Simulation summary

When Ti on Hf's site in HfZrO4 [Pc] (polar orthorhombic phase, Hf and Zr in alternate (001) planes, charge -2, spin 1, about C1 symmetry, nucleus: O with 1 Zr at 2.03 Å, 1 Hf at 2.06 Å and 1 Ti at 2.15 Å, 2.15 Å from the atom with the most spin) is calculated with HSE06 hybrid DFT, the principal ¹⁷O hyperfine value (smallest in size) is 3.14 MHz, the principal ¹⁷O hyperfine value (middle in size) is 3.52 MHz, the principal ¹⁷O hyperfine value (largest in size) is 4.10 MHz and the core-polarization part of the isotropic ¹⁷O hyperfine coupling is -0.25 MHz. When atomic Si adlayer on Co/Si-terminated CoSi2(110) (1.21 nm² surface supercell) is calculated with rev-vdW-DF2 (remark: lies above a mixture of thinner and denser layers in rev-vdW-DF2), the work function (9.9 per nm²) is 4.68 eV and the mean Bader charge per adsorbate (9.9 per nm²) is 0.07 e. When the Co(CH2CHCH2)(CO)3 adsorbate on Co(0001) is calculated with RPBE//rev-vdW-DF2 (remark: the same calculation in rev-vdW-DF2 missed its lab check), the adsorption energy (negative if bound) is -0.18 eV and the formation energy (against Co(s), CH4(g), H2O(g) and H2(g)) is 9.44 eV. We ran transition-state theory on ωB97M-V//r2SCAN+rVV10 on the reaction Hf(NEtMe)4 → HfC12H32N4(H)* (in which the surface's O-H bond parts, with what it took from the surface in brackets; Hf(NEtMe)4 = tetrakis(ethylmethylamido)hafnium) at a full inhibitor layer of trimethoxy(propyl)silane (bound by Si(nPr)(OMe)3 + H* → SiC5H13O2* + CH4O; 2.5 per nm²), less one molecule per cell, on non-crystalline HfO2 with 6.7 surface OH groups per square nanometer (10 Pa gas pressure, 1.19 nm² cell) (remark: not checked against measurements; crowded by its periodic images; one patch of a glass that a learned potential made; with estimated vibrations) and found that its log10 of the rate constant of the reaction from the adsorbed state in s⁻¹ (250 °C) is 8.4.